Computed values

Q: What does r2SCAN give for rhombohedral FeInO3(01-12) in No. 155?
A: The surface energy σ is 1.25 J m⁻².

Task: estimate the r²SCAN+rVV10 result for monoclinic InTaS4 in No. 13.
Answer: density 5.51 g/cm^3, energy above the lowest-energy combination of other phases 80 meV/atom and cohesive energy Ec 4.75 eV/atom

Task: estimate the r²SCAN+U result for rhombohedral LaCuO3.
Answer: modulus of rigidity (G) 71 GPa and Young's modulus (Y) 186 GPa

Task: estimate the r2SCAN result for GaHfN2 in Cm.
Answer: atomic volume 12.3 Å³/atom

Task: estimate the r²SCANh result for pseudobrookite Ga2TiO5.
Answer: ΔHf -2.54 eV/atom

Task: estimate the r²SCAN+U result for orthorhombic MnFeF5 in No. 67.
Answer: atomic volume 13.5 Å³/atom

Task: estimate the r²SCAN+U result for rhombohedral SrBiCoSbO6 in No. 146.
Answer: density 7.35 g/cm^3

Q: What does r2SCAN give for hexagonal Nb2Fe3Sn in No. 194?
A: The magnetization M is 0.00 μB per atom.

Q: What does r²SCAN+DMFT at 1200 K with a fixed double counting give for cubic Fe6GaGe in No. 225 (double counting: fixed, kelvin: 1200)?
A: The percentage of magnetic-ion-derived states at the poorer edge of the DMFT gap Eg, reported as 0 if Eg is zero or set by a wide band is 0.00 %.

Task: estimate the r2SCAN result for Ti4RuGe in P-3m1.
Answer: density 6.51 g/cm^3, energy above the lowest-energy combination of other phases 85 meV/atom, cohesive energy Ec 5.36 eV/atom and Fermi-level density of states 0.38 per eV per atom

Task: estimate the r²SCAN+rVV10 result for hexagonal HfS2 in No. 194.
Answer: compression modulus 43 GPa
As measured, HfS2 (P-3m1) has a bulk modulus of 31.9 GPa.

Q: What does r2SCAN give for Co3WN5 in P3m1?
A: The density is 8.14 g/cm^3, the cohesive energy Ec is 5.15 eV/atom and the Fermi-level density of states is 0.206 per eV per atom.

Task: estimate the r²SCAN+rVV10 result for monoclinic Ag2BiXeF11 in No. 15.
Answer: atomic volume 15.6 Å³/atom

Q: What does r²SCAN+U give for rhombohedral MnSiO3(0001) in No. 148?
A: The valence band maximum below the vacuum level is 3.89 eV.

Q: What does r2SCAN give for Zn3In2O4 in P-3m1?
A: The atomic volume is 14.4 Å³/atom.

Q: What does r2SCAN give for triclinic YTi4N5 in No. 1?
A: The density is 5.29 g/cm^3, the energy above the lowest-energy combination of other phases is 78 meV/atom, the cohesive energy Ec is 6.55 eV/atom and the Fermi-level density of states is 0.31 per eV per atom.